First-principles data

With r²SCAN, we obtain for a neutral O vacancy in BaZn2(AsO4)2 (R-3) a net magnetic moment of the vacancy supercell relative to the pristine supercell of 0.00 μ_B. Calculations on AgPt3Sn4 (P-3m1) with r²SCAN yield a bulk modulus B0 of 113 GPa. Calculations on an Ag5Li3PtSn3(0001) slab (P3m1) (slab: large) with RPBE yield an adsorption energy of atomic hydrogen at the GGA-RPBE level of -0.16 eV, an adsorption energy of atomic sulfur at the GGA-RPBE level of -0.89 eV and a hydrogen adsorption energy minus sulfur adsorption energy calculated with the RPBE functional of 0.73 eV. With r²SCAN, we obtain for a PbPd2Sm(10-12) slab (P63/mmc) a specific surface energy of 1.04 J/m^2. With PBEsol, we obtain for N3Nb2Ta (P-6m2) a mean atomic volume of 10.7 Å3/atom. Calculations on RaIn2Te4 (Cccm) (carriers: holes) with HSE06 with spin-orbit coupling where it matters, averaged at 300 K, over all directions yield a direction-averaged hole mass from HSE06 of 0.52 m_0. Calculations on GeS (Ama2) with r2SCAN+rVV10 yield an E_form of -0.26 eV atom⁻¹. Experimentally, GeS (Pnma) has a formation enthalpy of -69 kJ/mol (298 K). With BEEF-vdW, we obtain for orthorhombic GeNi2 (compare: mixture) a formation energy calculated with the BEEF-vdW functional of -0.269 eV atom⁻¹, a σ(ΔEf) over the BEEF-vdW ensemble of 0.114 eV atom⁻¹, an ensemble error estimate for the energy with respect to the mixture of competing phases of 17 meV per atom and a fraction of the ensemble in which it is lower in energy than the mixture of competing phases of 59 %. Experiment gives GeNi2 (Pnma) a formation enthalpy of -26.3 kcal/mol, or -0.38 eV/atom (298 K). Calculations on a GaPbPt4Y2(01-13) slab (P-3m1) with PBEsol yield a specific surface energy of 1.23 J/m^2. Calculations on an Al7Co2Ga3Zr2(001) slab (Pma2) (no spin) with r²SCAN yield a specific surface energy of 1.38 J/m^2. With r²SCAN, we obtain for an Au3Cu(110) slab (I-43m) a vacuum work function of 4.89 eV. With r2SCAN+D4, we obtain for the (100) surface of UO2(SeO3) (C2/c) (another cut) a specific surface energy of 0.11 J/m^2. Calculations on a hydrogen interstitial defect in FeNi4Y (Cmmm) with r²SCAN (remark: in a cell of 12 atoms) yield a H–host binding energy for a single guest atom of 0.09 eV and a ΔV on adding one H atom of 2.9 Å3. Calculations on BiClS13Ti6 (R3) with HSE06+D3 yield an E_form of -1.26 eV atom⁻¹. Calculations on a Ga3MnNb11O36W(110) slab (P1) with r²SCAN (remark: may be polar) yield a specific surface energy of 0.73 J/m^2. Calculations on Na2Y2Zr2N5 (P-3m1) with r2SCAN+rVV10 yield a shear modulus G of 35 GPa and a Young's modulus E of 94 GPa.